## amorphous oxide of In and Zn in the atomic ratio 2:1, In atom (bonded to 5 O; 3.97 Å from the defect) at an O vacancy (charge 0; the missing O was bonded to 3 In; nearest metals In at 1.7 Å, In at 1.8 Å, In at 2.8 Å, In at 3.3 Å and In at 3.7 Å)
HSE06 on r2SCAN geometries results
remark: such values missed their lab check, which had only other elements; a learned potential made the glass; the sign means little, as η is near 1
quadrupole coupling C_Q of ¹¹⁵In: 216 MHz

## sapphire (Al2O3), Sb substitutional on Al (Sb_Al), charge +2, no free-carrier scattering, 1e20 defects/cm³
r2SCAN + T-matrix and Boltzmann transport results
remark: this method missed its lab check on dopants that give free carriers; the defect's scattering is probably a little low
mean phonon-defect scattering rate from the force-constant change alone (2 THz): 0.19 ns⁻¹
mean phonon-defect scattering rate from the force-constant change alone (3 THz): 1.1 ns⁻¹
mean phonon-defect scattering rate from the force-constant change alone (4 THz): 3.9 ns⁻¹
mean phonon-defect scattering rate from the force-constant change alone (6 THz): 26 ns⁻¹
mean phonon-defect scattering rate from the force-constant change alone (8 THz): 75 ns⁻¹
mean phonon-defect scattering rate from the force-constant change alone (12 THz): 140 ns⁻¹

## gas-phase reaction GeMeCl3 → GeCl3 + Me
a collision-limit estimate on CCSD(T)//PBE0-D3(BJ) results
remark: not checked against measurements
log10 of an upper bound on the high-pressure rate constant in s⁻¹ (200 °C): -18.6
log10 of an upper bound on the high-pressure rate constant in s⁻¹ (300 °C): -12.2
log10 of an upper bound on the high-pressure rate constant in s⁻¹ (400 °C): -7.6

## beta-Si3N4, Hf substitutional on Si (Hf_Si), charge -1, spin 1/2, about Cs symmetry, nucleus: Si with 4 N at 1.68 to 1.78 Å, 2.9 Å from the atom with the most spin, mean of 2 alike
DD-PBE0 on HSE06 geometries results
net spin on the atom (in its Voronoi cell): 0.108 electrons

## lanthanum-doped wurtzite Al0.75Sc0.25N (8.33% of cation sites), (0001) film at -3% biaxial strain, one quasi-random Al32Sc12La4N48 cell
DFT-LDA results
remark: not checked against measurements
longitudinal sound speed along c at open circuit: 8.53 km/s

## amorphous In-Ga-Zn oxide (In:Ga:Zn = 5:1:3), O atom (neighbours Ga at 1.94 Å (which has 5 O), In at 2.07 Å (5 O), In at 2.09 Å (5 O); 2.44 Å from the defect) at interstitial H (charge -1; as H on metal; nearest metals In at 1.8 Å, In at 2.3 Å, In at 2.4 Å, Zn at 2.7 Å and In at 3.4 Å)
r2SCAN ΔSCF results
remark: not checked against measurements; a learned potential made the glass; usually not the lowest form at this charge; includes a lasting rearrangement of the glass; without the cell's charged background, about 0.2 eV higher per unit of positive charge
core-level O 1s binding-energy shift (relative to its element's mean in the defect-free film): -0.79 eV

## In-Ga-Zn oxide (amorphous, 10:1:1 metal atomic ratio), In atom (bonded to 6 O; 3.71 Å from the defect) at interstitial H (charge -1; as H on metal; nearest metals In at 1.8 Å, In at 2.0 Å, Ga at 3.2 Å, In at 3.3 Å and Zn at 3.5 Å)
r²SCAN results
remark: such values missed their lab check, which had only other elements; a learned potential made the glass; usually not the lowest form at this charge; the sign means little, as η is near 1
quadrupole coupling C_Q of ¹¹⁵In: 236 MHz
field-gradient asymmetry η: 0.97

## a-SiO2 with a surface OH coverage of 4.1 per nm², trimethylaluminium adsorbed on a full inhibitor layer of acetic acid (bound by AcOH + OH* → C2H3O2* + H2O; 3.4 per nm²), 1.45 nm² cell, gas at 10 Pa
transition-state theory on rev-vdW-DF2//r2SCAN+rVV10 results
remark: not checked against measurements; one patch of a glass that a learned potential made; the slab has a lower form; with estimated vibrations
log10 of the equilibrium fractional coverage by the intact molecule, ignoring reactions (250 °C): -4.5